DFT results

am-SiO₂ with a surface concentration of 4.1 Si-CH₃ moieties per nm², C atom (in C2H5; bonded to 2 H and C, and to Si of the surface) of reacted AlEt3 (split into C4H10Al (on O) and C2H5 (on Si)), at a coverage of 0.69/nm² by PBEsol ΔSCF on r²SCAN+rVV10 geometries (remark: its lab check passed, but had no case like this; one small patch, and a learned potential made the glass; other products may be lower) → C 1s core-level binding energy (CLBE, from the surface's pre-adsorption vacuum level, aligned to one measured peak) 289.45 eV